Simulation summary

Within HSE06 trap levels in a multiphonon trap-assisted tunnelling and Tsu-Esaki device model, threefold F in HfO2, 2 nm on 1.43 nm of SiO2 with a dipole of −0.2 V is found to have a log10 of the gate leakage in A/cm² of -3.11.